Computed values

At the hybrid DFT (HSE06) level, BiGaF6 (R-3) (-1% biaxial strain in the (11-20) plane) shows a calculated energy gap of 6.2 eV.
At the optB88-vdW level, Cd2Se3Te2Zn3 (R3m, rhombohedral) shows a calculated energy gap of 0.0 eV.
In experiments on unstrained SnSe2 (trigonal, P-3m1), the band gap is 0.97 eV. According to r2SCAN+D3(BJ), 1T-SnSe2 (P-3m1) (+3.38% shear strain between [11-20] and [0001]) has a calculated energy gap of 0.9 eV.
At the B3LYP+SOC level, BeGaAlSe4 (I-4) (+0.8% biaxial strain in the (001) plane) shows a calculated energy gap of 2.7 eV.
According to PBEsol+D3(BJ), AlGa2InSb4 (I-4, tetragonal) (+3% axial strain in the [110] direction) (remark: doubtful: the gap is so narrow that the bands may be crossed or inverted) has a calculated energy gap of 0.1 eV.
According to DFT (LDA), CaS3 (Aea2, orthorhombic) (under biaxial strain of -1.5% in the (001) plane) has a calculated energy gap of 0.6 eV.
When unstrained C (diamond, Fd-3m) is measured, the band gap is 5.45 eV (298 K). At the CAM-B3LYP level, diamond (C) (under biaxial strain of -1.2% in the (110) plane) shows a calculated energy gap of 8.6 eV.
According to AK13, GeHfO7SiSn (P1, triclinic) (-1.2% axial strain in the [001] direction) has a calculated energy gap of 4.0 eV.